Q: What does PET-OMat-S (machine-learned potential) give for CoFeB$_2$ (#26) (-3.6% biaxial strain in the (001) plane)?
A: The volume is 7.6 Å³/atom.

Task: estimate the r2SCAN result for Si$_6$GeC$_5$ (#157).
Answer: hole mass (harmonic mean over directions) 0.523 m_e

Q: What does r2SCAN give for ThGe2 (I41/amd) (-0.75% biaxial strain in the (001) plane)?
A: The density of states within about 0.2 eV of the Fermi level is 0.466 states/eV per atom, the energy relative to the unstrained cell is 0.619 meV/atom and the mean in-plane stress, positive in tension is -0.885 GPa.

Q: What does vdW-DF-C09 give for zirconium nitride fluoride (ZrNF) (#216)?
A: The bulk modulus is 213 GPa.